{"formula": "NdRu2O5", "sg": "Cmcm, #63", "xc": "r²SCAN", "remark": "4f moments left out; the magnetic order is undecided", "total magnetic moment per atom [μB/atom]": 0.38}